Computed values

Compound, Space group, Case, Method, Remark, Result
Zr2Zn3(100) slab, No. 43, 9.3 Å thick film, HSE12s, doubtful: it includes the strain energy of another functional's geometry, surface energy σ 1.80 J/m2
Mo2STe2Se, No. 6, -, r2SCAN-L, -, electronic density of states near the Fermi level (within about 0.4 eV) 0.340 states/eV per atom
Sc3NbPd12, No. 123, "neutral antisite Pd on the Sc sublattice (Pd_Sc) (site 1 of 2), supercell of 32 atoms", DFT (r2SCAN), -, electronic density of states near the Fermi level (within about 0.4 eV) 0.484 states/eV per atom
U2Rh2In, No. 127, -, DFT (PBEsol), -, total magnetic moment per atom 0.51 μB/atom
CdZn2S2Te, Imm2, "Br substituting for Te, 1 in 5", hybrid DFT (HSE06), doubtful: it includes the strain energy of another functional's geometry, ΔE_sub 0.53 eV
InGaS2, C2/c, "(001) surface, 11.9 Å film", HISS, -, calculated band gap E_g 1.96 eV
Mg8La(110) slab, No. 139, 13.6 Å thick film, r2SCAN+SOC, doubtful: it includes the strain energy of another functional's geometry, surface energy σ 0.81 J/m2
RbGaBiH, No. 156, "Sn incorporated on the Bi sublattice (Sn_Bi), sublattice concentration 1/9", PET-OMAD-S (machine-learned potential), -, ΔE_sub 0.58 eV
CrMo3Fe2, No. 38, -, DFT (PBEsol), -, V/N 13.2 Å³ per atom
CaSiN2, Pna21, "Ge substituting for N (site 2 of 2), 1 in 16", DFT (PBEsol), -, ΔE_sub 5.36 eV
NbIr2, No. 141, -, N12, -, calculated band gap E_g 0.00 eV
InGaBP3, Cm, -, MS1, -, electron effective mass 0.37 m_0
YTaO4, Pmn21, "(100) surface, 5.3 Å film", hybrid DFT (HSE06), -, conduction band minimum below the vacuum level 2.43 eV
Co4Cu3PtNi6, No. 1, -, hybrid DFT (HSE06), -, calculated band gap E_g 0.00 eV
Cd6SSe2Te3, No. 25, "neutral antisite Te on the Se sublattice (Te_Se), supercell of 24 atoms", GW (G₀W₀@r2SCAN), -, calculated largest energy gap near the Fermi level 1.344 eV; calculated E_LUMO − E_HOMO 1.344 eV
Fe12SiGe3, No. 221, -, MS2, "doubtful: the cells may be in different spin or electronic states, so their differences needn't come from the stated change", "electronic density of states near the Fermi level (within about 0.4 eV) 0.900 states/eV per atom; spin polarization near the Fermi level 2.60 %; energy of mixing ΔE_mix (reference states: Fe3Ge and Fe3Si, both in space group Fm-3m) 4.349 meV per atom"